{"compound": "amorphous InGaZnO₄", "system": "random O atom, non-defective", "method": "LAK with a full core hole on r²SCAN geometries", "remark": "such values missed their lab check; a learned potential made the glass", "O K-edge absorption onset averaged over the 3 sites bonded to 2 In and 2 Zn (0.25 Mb threshold, 1 eV broadening, calibrated to the measured ZnO peak) [eV]": 531.72, "O K-edge absorption onset averaged over the 3 sites bonded to 3 In and 1 Ga (0.25 Mb threshold, 1 eV broadening, calibrated to the measured ZnO peak) [eV]": 532.16, "O K-edge absorption onset averaged over the 5 sites bonded to 3 In and 1 Zn (0.25 Mb threshold, 1 eV broadening, calibrated to the measured ZnO peak) [eV]": 531.72, "O K-edge absorption onset averaged over the 5 sites bonded to 1 In and 2 Ga (0.25 Mb threshold, 1 eV broadening, calibrated to the measured ZnO peak) [eV]": 532.32, "mean O K-edge NEXAFS onset of the 3 sites having 1 In, 2 Ga and 1 Zn as bonded neighbours (threshold of 0.25 Mb, spectra broadened by 1 eV and calibrated to the experimental peak of ZnO) [eV]": 532.69, "mean O K-edge NEXAFS onset of the 11 sites having 1 In, 1 Ga and 1 Zn as bonded neighbours (threshold of 0.25 Mb, spectra broadened by 1 eV and calibrated to the experimental peak of ZnO) [eV]": 531.80}